First-principles data

formula & case & method & remark & result \\
\hline
surface reaction CH$_3$CCH_ads → CH$_3$CC_ads + H_ads on single-crystal Ru(0001) & - & harmonic transition-state theory on RPBE//rev-vdW-DF2 & - & log10 of the forward rate constant in s⁻¹ at 200 °C 7.4; log10 of the forward rate constant in s⁻¹ at 300 °C 8.5; log10 of the forward rate constant in s⁻¹ at 400 °C 9.2; 300 °C reverse rate constant per site at unit coverages, log10(k/s⁻¹) 6.9; log₁₀ of the surface reaction probability per collision from the gas phase at 300 °C 0.0 \\
Al$_2$O$_3$/In$_{0.5}$Ga$_{0.5}$As(001) with the substrate ending in a cation plane & In atom (bonded to 3 O at 2.08 to 2.29 Å and 2 As at 2.64 to 2.76 Å; 0.3 Å into the In0.5Ga0.5As from the interface) in a stack & HSE06 ΔSCF & atoms' shifts narrowly missed their lab check; one small model of the interface; the alloy is an ordered stand-in & In 3d binding energy shift relative to the average inside the In$_{0.5}$Ga$_{0.5}$As layer 0.02 eV \\